Calculated properties

Formula  Symmetry  System  Functional  Remark  Substitutional energy [eV]
Heusler CeCu2In  -  Fe atom occupying a Cu lattice site, 1 in 16  PET-OMat-S (machine-learned potential)  -  1.01
hexagonal YAl3C3  P6_3/mmc, No. 194  Zn atom occupying an Al lattice site (3-fold site), 1 in 24  r²SCAN  -  2.51
monoclinic Ta2Ti6Si5Ge3  Pm, No. 6  Mo atom occupying a Ta lattice site (next to 3 Ge, 5 Si, 2 Ta and 2 Ti), 1 in 4  PET-MAD-S 1.6 (machine-learned potential)  -  0.38
ζ′-Au5Sn  -  Ir atom occupying an Au lattice site (next to 10 Au and 2 Sn), 1 in 20  HSE  doubtful  1.07
monoclinic ZrSe3  P2_1/m, No. 11  B atom occupying a Se lattice site (site 3 of 3), 1 in 24  HSE06+D3(BJ)  -  4.54
rhombohedral InGa2Al3As6  R3, No. 146  Si atom occupying an As lattice site (site 2 of 4), 1 in 24  SG4  -  1.77
rhombohedral CsRb2Ag3Bi2  R-3m, No. 166  Pt atom occupying an Ag lattice site, 1 in 12  r²SCAN  -  0.52
W5MoIr5Cu  Pm  Ta substituting for W (site 5 of 5), 1 in 10  GGA-PBEsol  -  -0.51
orthorhombic SnGeSi6  Pmm2, No. 25  In atom occupying a Ge lattice site, 1 in 4  GGA-PBEsol  doubtful  0.97
cubic MnCo2Al  Fm-3m, No. 225  Zn atom occupying a Mn lattice site, 1 in 8  r²SCAN  -  0.84
hexagonal HfSiC2  P6_3mc, No. 186  Sb atom occupying a Si lattice site (site 2 of 2), 1 in 12  SevenNet-l3i5 (machine-learned potential)  -  1.64
rhombohedral Nb3Ru4In  R-3m, No. 166  Zr atom occupying a Nb lattice site (8-fold site), 1 in 12  HSE  -  -1.20
orthorhombic Zn3V2O8  Cmce, No. 64  Re atom occupying a vanadium lattice site, 1 in 4  LDA  doubtful: it includes the strain energy of another functional's geometry  4.92
hexagonal Ta2Co3Si  P6_3/mmc, No. 194  Sb atom occupying a Si lattice site, 1 in 6  HSE  -  1.76
Ir3PtCu4  C2/m  Au substituting for Cu (next to 6 Cu and 6 Ir), 1 in 16  mBEEF  doubtful: it includes the strain energy of another functional's geometry  0.26
monoclinic LaNi6Cu6  C2/m, No. 12  Co atom occupying a Ni lattice site (12-fold site), 1 in 12  LDA  doubtful: it includes the strain energy of another functional's geometry  0.69
AgHg2TlS4  I-42m  Cd substituting for Hg, 1 in 8  HSE  doubtful: it includes the strain energy of another functional's geometry  -1.08
cubic Cr3Si  Pm-3n, No. 223  Na atom occupying a Si lattice site, 1 in 8  LDA  doubtful: it includes the strain energy of another functional's geometry  6.51
orthorhombic Ta5V5Ge6  Amm2, No. 38  Sn atom occupying a Ge lattice site (site 2 of 4), 1 in 12  r²SCAN+SOC  -  1.65
orthorhombic SiGeO4  Cmmm, No. 65  Sb atom occupying a Si lattice site, 1 in 4  GGA-PBEsol  doubtful  5.96
orthorhombic SrCoO2Br  Cmcm, No. 63  Cl atom occupying a Br lattice site, 1 in 6  HSE  doubtful: it includes the strain energy of another functional's geometry  -0.28
trigonal TaSi2  P3_112, No. 151  W atom occupying a Si lattice site, 1 in 18  OFR2  doubtful: it includes the strain energy of another functional's geometry  2.42
cubic Sc2Ni2O7  Fd-3m, No. 227  Co atom occupying a Ni lattice site, 1 in 8  r²SCAN+rVV10  -  -0.42
zinc-blende CdS  F-43m  V substituting for Cd, 1 in 16  GGA-PBEsol  -  0.98